First-principles data

With PBEsol on HSE06 geometries, we obtain for Zn on In's site next to interstitial F in bixbyite In2O3 in Ia-3 (charge -1, spin 1/2, on the In site with 6 O at a mean 2.18 Å, about C1 symmetry, nucleus: In with 6 O at 2.15 to 2.24 Å, 4.51 Å from the atom with the most spin) a quadrupole coupling eQVzz/h of ¹¹⁵In of -106 MHz and a net spin on the atom (in its Voronoi cell) of 0.002 electrons.